crystal & space group & system & method & remark & calculated widest gap in the density of states around E$_{F}$ [eV] & calculated E$_{LUMO}$ − E$_{HOMO}$ [eV] \\
\hline
rhombohedral KTlO$_{2}$ & R$\bar{3}$m & gallium at the thallium position, 1 in 13 & HSE06 & - & 2.127 & 2.127 \\
monoclinic MgMoF$_{5}$ & C2/c & scandium at the magnesium position, 1 in 4 & B3LYP & not the ground state; doubtful: the k-mesh, or the interpolation on it, may be too coarse & 1.742 & 0.284 \\
trigonal AcScTeO$_{6}$ & P312 & neutral scandium interstitial, 27-atom cell & LAK & doubtful: the run may have ended in a false, metastable or unconverged electronic or spin state & 1.893 & 0.000 \\
monoclinic ordered CdSe$_{0.5}$Te$_{0.5}$ & Cm & phosphorus at the selenium position (site 4 of 4), 1 in 8 & HSE06 & - & 1.272 & 0.000 \\